Within r2SCAN+rVV10, Ruddlesden-Popper Sr5Ti4O13 with 2 La for Sr and 2 Na for Sr in 2 formula units (lowest arrangement found, stress-free, space group P1) (remark: not checked against measurements; its symmetry isn't settled) is found to have a mean Na–X distance (X = bonded atom) of 2.632 angstrom, a min. Na bond length of 2.405 angstrom, an ECoN(Na) of 7.7, a maximum Na displacement from the ideal position of 0.12 angstrom, a mean La–X distance (X = bonded atom) of 2.634 angstrom and a min. La bond length of 2.456 angstrom.